DFT results

hafnium copper silicide (HfCuSi2) in P4/nmm, tetragonal
functional: LDA
near-Fermi-level density of states (DOS, window half-width ≈ 0.2 eV): 0.394 states/eV per atom

Ta3W4Mo2 in P-3m1
functional: HSE06
remark: doubtful: it includes the strain energy of another functional's geometry
E_f: -0.08 eV per atom

Al8P5Bi2As in Pm, monoclinic
functional: HSE06
mixing energy relative to Al8P5As3 and Al8P5Bi3 in the Pm structure: 11.42 meV per atom

calcium scandium selenide (CaScSe2) in R-3m, rhombohedral, (10-10) facet, d_slab = 3.4 Å
functional: HSE06
computed electronic band gap: 0.00 eV

HfCrCo in Amm2, Fe substituting for Co (next to 2 Co, 4 Cr and 6 Hf), 1 in 12
functional: HSE12s
remark: doubtful: it relaxed to a cell whose proportions differ from the given one's by over 8%
near-Fermi-level density of states (DOS, window half-width ≈ 0.4 eV): 0.550 states/eV per atom

hafnium palladium antimonide (HfPdSb) in Pnma, orthorhombic, antimony-site cadmium, 1 of 8 replaced
functional: GGA-PBEsol
near-Fermi-level density of states (DOS, window half-width ≈ 0.4 eV): 0.438 states/eV per atom

MgNiP in P4/nmm
functional: MACE-MPA-0 (machine-learned potential)
lowest zone-center optical phonon frequency (negative if imaginary): 105.7 cm-1

cesium magnesium iodide (Cs2MgI4) in I4/mmm, tetragonal, (100) facet, d_slab = 8.7 Å
functional: HSE03
computed direct band gap: 3.558 eV

Nb-Rh compound NbRh in Pmma, orthorhombic, (110) facet, d_slab = 7.8 Å
functional: GGA-PBEsol
surface energy per unit area: 2.82 J/m^2

HoPO4 in I41/amd, (110) surface, 9.8 Å film
functional: r²SCAN
highest spin magnetic moment among all atomic sites: 3.903 μ_B

scandium oxide (Sc3O) in P6322, hexagonal, (11-20) facet, d_slab = 13.9 Å
functional: LDA
near-Fermi-level density of states (DOS, window half-width ≈ 0.2 eV): 1.333 states/eV per atom

cobalt platinum nickel silicide (CoPtNiSi3) in R3m, rhombohedral, neutral silicon vacancy defect (next to 1 Co, 3 Ni, 3 Pt and 3 Si), 24 atoms per supercell, pure elements as reference
functional: GGA-PBEsol
energy of formation: 2.43 eV